MoCl5 adsorbed on a full inhibitor layer of (dimethylamino)dimethyl(3,3,3-trifluoropropyl)silane (bound by SiMe2(C2H4CF3)(NMe2) → SiC7H15NF3* + ½ H2; 2.0 per nm²), less one molecule per cell, on bare (110) face of molybdenum (1.54 nm² of surface per supercell) was studied in r²SCAN+rVV10, where its shortest adsorbate–surface Cl–Mo distance (Cl of the adsorbate, Mo of the surface) equals 2.45 Å, its d_min(Mo_mol–Mo_surf) equals 2.58 Å, its height of the precursor Mo atom above the topmost heavy atom of the undisturbed layer equals -3.9 Å and its Q_Bader(adsorbate) equals -1.99 e.